hexagonal Ag₂Cd [P6₃/mmc] was studied in DFT-PBE, where its density of states within about 0.4 eV of the Fermi energy equals 0.331 states/eV per atom.
Within rSCAN, B on the C site (site 4 of 4) in rhombohedral Si₃C₂ [R3m] (6.25% B-doped) is found to have a density of states within about 0.4 eV of the Fermi energy of 0.166 states/eV per atom.
Within LAK, neutral Ni on the Te site in 1T-NiTe₂ (supercell of 27 atoms) is found to have a density of states within about 0.4 eV of the Fermi energy of 0.461 states/eV per atom.
cubic HfPdAl [F-43m] was studied in PW91 (remark: doubtful), where its density of states within about 0.4 eV of the Fermi energy equals 1.117 states/eV per atom.